DFT results

Formula; Symmetry; System; Functional; Result
VW3S4Se4; Imm2, no. 44; -; PBEsol+DMFT; "highest long-lived on-site d-electron moment in the paramagnetic (PM) phase 0.298 μB; instantaneous d-shell moment (maximum over sites) 1.822 μB; quasiparticle mass renormalization 1.169"
Fe3AlSn2; P6/mmm; -; PBEsol+DMFT; "highest long-lived on-site d-electron moment in the paramagnetic (PM) phase 1.426 μB; instantaneous d-shell moment (maximum over sites) 2.105 μB; quasiparticle mass renormalization 3.643"
PdGe4; Ccce, no. 68; -; PBEsol+DMFT; "highest long-lived on-site d-electron moment in the paramagnetic (PM) phase 0.000 μB; instantaneous d-shell moment (maximum over sites) 0.815 μB; quasiparticle mass renormalization 1.005"
Ti2WB2; P4/mbm; -; PBEsol+DMFT; "highest long-lived on-site d-electron moment in the paramagnetic (PM) phase 0.092 μB; instantaneous d-shell moment (maximum over sites) 1.555 μB; quasiparticle mass renormalization 1.055"
NaCuI6; P-1, no. 2; -; PBEsol+DMFT; "highest long-lived on-site d-electron moment in the paramagnetic (PM) phase 0.000 μB; instantaneous d-shell moment (maximum over sites) 0.337 μB"
Sr3Sc2Cr2As2O5; I4/mmm, no. 139; -; PBEsol+DMFT; "highest long-lived on-site d-electron moment in the paramagnetic (PM) phase 3.428 μB; instantaneous d-shell moment (maximum over sites) 3.715 μB"
BiNiO3 (bismuth nickel oxide); Imma, no. 74; -; PBEsol+DMFT; "highest long-lived on-site d-electron moment in the paramagnetic (PM) phase 0.643 μB; instantaneous d-shell moment (maximum over sites) 1.386 μB; quasiparticle mass renormalization 2.652"
Co2InAg3Cu4; Amm2; -; PBEsol+DMFT; "highest long-lived on-site d-electron moment in the paramagnetic (PM) phase 1.407 μB; instantaneous d-shell moment (maximum over sites) 1.756 μB; quasiparticle mass renormalization 4.871"
A15 V3Ir; -; -; PBEsol+DMFT; "highest long-lived on-site d-electron moment in the paramagnetic (PM) phase 0.140 μB; instantaneous d-shell moment (maximum over sites) 1.853 μB; quasiparticle mass renormalization 1.227"
RhAg2Cu2Al5; Cm, no. 8; -; PBEsol+DMFT; "highest long-lived on-site d-electron moment in the paramagnetic (PM) phase 0.000 μB; instantaneous d-shell moment (maximum over sites) 1.074 μB; quasiparticle mass renormalization 1.012"
In3Ag2Co2Sb3; P3m1, no. 156; at p = 2 GPa; PBEsol+DMFT; "highest long-lived on-site d-electron moment in the paramagnetic (PM) phase 0.163 μB; instantaneous d-shell moment (maximum over sites) 1.353 μB; quasiparticle mass renormalization 1.218"
FeMo; Pm-3m, no. 221; -; PBEsol+DMFT; "highest long-lived on-site d-electron moment in the paramagnetic (PM) phase 1.561 μB; instantaneous d-shell moment (maximum over sites) 2.168 μB"
Fe2Rh5Si; Pbam, no. 55; -; PBEsol+DMFT; "highest long-lived on-site d-electron moment in the paramagnetic (PM) phase 2.826 μB; instantaneous d-shell moment (maximum over sites) 3.004 μB"
Ta2NbS6; P-31m, no. 162; -; PBEsol+DMFT; "highest long-lived on-site d-electron moment in the paramagnetic (PM) phase 0.208 μB; instantaneous d-shell moment (maximum over sites) 1.691 μB; quasiparticle mass renormalization 1.068"
Mo6Co7 μ phase; -; -; PBEsol+DMFT; "highest long-lived on-site d-electron moment in the paramagnetic (PM) phase 0.483 μB; instantaneous d-shell moment (maximum over sites) 1.781 μB; quasiparticle mass renormalization 1.390"
TiCoIrAg; P4_222, no. 93; -; PBEsol+DMFT; "highest long-lived on-site d-electron moment in the paramagnetic (PM) phase 0.801 μB; instantaneous d-shell moment (maximum over sites) 1.597 μB; quasiparticle mass renormalization 2.103"
CuW3; Immm, no. 71; -; PBEsol+DMFT; "highest long-lived on-site d-electron moment in the paramagnetic (PM) phase 0.002 μB; instantaneous d-shell moment (maximum over sites) 0.499 μB; quasiparticle mass renormalization 1.003"
TiMnPdCd; Pmmm; +0.75% biaxial strain in the (010) plane; PBEsol+DMFT; "highest long-lived on-site d-electron moment in the paramagnetic (PM) phase 2.008 μB; instantaneous d-shell moment (maximum over sites) 2.732 μB"
Nb3Mn8Zn; P3m1; -; PBEsol+DMFT; "highest long-lived on-site d-electron moment in the paramagnetic (PM) phase 0.677 μB; instantaneous d-shell moment (maximum over sites) 2.123 μB; quasiparticle mass renormalization 1.526"
Sc2Rh4GaAl; P4/mmm, no. 123; -; PBEsol+DMFT; "highest long-lived on-site d-electron moment in the paramagnetic (PM) phase 0.027 μB; instantaneous d-shell moment (maximum over sites) 1.171 μB; quasiparticle mass renormalization 1.038"
alpha-titanium; P6_3/mmc, no. 194; -0.5% (11-20) biaxial strain; PBEsol+DMFT; "highest long-lived on-site d-electron moment in the paramagnetic (PM) phase 0.129 μB; instantaneous d-shell moment (maximum over sites) 1.679 μB; quasiparticle mass renormalization 1.210"
Cr2Ir; Fd-3m, no. 227; -0.5% (001) biaxial strain; PBEsol+DMFT; "highest long-lived on-site d-electron moment in the paramagnetic (PM) phase 0.129 μB; instantaneous d-shell moment (maximum over sites) 1.896 μB; quasiparticle mass renormalization 1.173"
Fe5Ge; P-3m1, no. 164; +0.5% (11-20) biaxial strain; PBEsol+DMFT; "highest long-lived on-site d-electron moment in the paramagnetic (PM) phase 2.267 μB; instantaneous d-shell moment (maximum over sites) 2.569 μB"
VMn2Sn; P4/mmm, no. 123; -; PBEsol+DMFT; "highest long-lived on-site d-electron moment in the paramagnetic (PM) phase 1.503 μB; instantaneous d-shell moment (maximum over sites) 2.446 μB; quasiparticle mass renormalization 3.145"